Computed values

isotropic Eliashberg theory in PBEsol gives La3GaO (Pm-3m, No. 221) a superconducting critical temperature Tc from the isotropic Eliashberg equations of 0.2 K.
isotropic Eliashberg theory in PBEsol predicts that Zr2TcAg (P4/mmm, No. 123) has a superconducting critical temperature Tc from the isotropic Eliashberg equations of 2.7 K.
isotropic Eliashberg theory in PBEsol gives YCoSi2 (Cmcm, No. 63) a superconducting critical temperature Tc from the isotropic Eliashberg equations of 1.0 K.
isotropic Eliashberg theory in PBEsol predicts that CaLa5Sn2 (I4/mmm) has a superconducting critical temperature Tc from the isotropic Eliashberg equations of 3.5 K.
isotropic Eliashberg theory in PBEsol predicts that Ba4Hg2P (P4/mmm, No. 123) has a superconducting critical temperature Tc from the isotropic Eliashberg equations of 1.1 K.
isotropic Eliashberg theory in PBEsol gives ReO2I2 (I4/mmm, No. 139) a superconducting critical temperature Tc from the isotropic Eliashberg equations of 4.0 K.
isotropic Eliashberg theory in PBEsol predicts that Cd3In (Pm-3m, No. 221) has a superconducting critical temperature Tc from the isotropic Eliashberg equations of 1.2 K.
isotropic Eliashberg theory in r2SCAN predicts that Zr2ReTc3 (Cmcm, No. 63) has a superconducting critical temperature Tc from the isotropic Eliashberg equations of 10.6 K.
isotropic Eliashberg theory in r2SCAN predicts that SrAlSi (P-6m2, No. 187) has a superconducting critical temperature Tc from the isotropic Eliashberg equations of 4.8 K. As measured, SrAlSi (phase not stated) has a superconducting temperature of 5.1 K.
isotropic Eliashberg theory in PBEsol predicts that YAgAl2 (R-3m, No. 166) has a superconducting critical temperature Tc from the isotropic Eliashberg equations of 0.5 K.
isotropic Eliashberg theory in PBEsol gives Na2HgPb (F-43m, No. 216) a superconducting critical temperature Tc from the isotropic Eliashberg equations of 0.0 K.
isotropic Eliashberg theory in PBEsol gives Y3MgN (Pm-3m, No. 221) a superconducting critical temperature Tc from the isotropic Eliashberg equations of 0.0 K.
isotropic Eliashberg theory in PBEsol predicts that LiCoTaSe4 (R3m, No. 160) has a superconducting critical temperature Tc from the isotropic Eliashberg equations of 7.2 K.
isotropic Eliashberg theory in PBEsol predicts that ScTiBe2Ge2 (P6_3/mmc, No. 194) has a superconducting critical temperature Tc from the isotropic Eliashberg equations of 0.0 K.
isotropic Eliashberg theory in PBEsol gives LiPtBi (F-43m) a superconducting critical temperature Tc from the isotropic Eliashberg equations of 1.2 K.
isotropic Eliashberg theory in PBEsol gives ScMo2B6 (R-3m, No. 166) a superconducting critical temperature Tc from the isotropic Eliashberg equations of 8.9 K.